Computed values

- GeTi3O8 (C2, monoclinic): PET-OMat-S (machine-learned potential) volume 24.0 Å³/atom
- Hf5CN4 (R-3m, rhombohedral), +0.75% uniaxial deformation along [1-100]: PET-MAD-S 1.6 (machine-learned potential) volume 11.9 Å³/atom